Calculated properties

Within rev-vdW-DF2, the band of the O-H stretch of weakly hydrogen-bonded OH bonded to Si (mixed with the O-H stretch of weakly hydrogen-bonded OH bonded to La and Si; one mode per cell) at the reacting site after the step La-O-H* + Hf(NMe2)4 → La-O-Hf(NMe2)3* + HNMe2 (earlier: LaCp3 binds at O-H and loses Cp as CpH, then H2O replaces the grafted group's Cp with OH, releasing CpH (twice)) on α-cristobalite SiO₂(101) surface with 4.9 single silanol groups per nm² (1.6 nm² cell) (remark: other bonds also changed, which the equation doesn't show; the product may have lower forms) is found to have an average bond length for the stretching mode of 0.981 Å.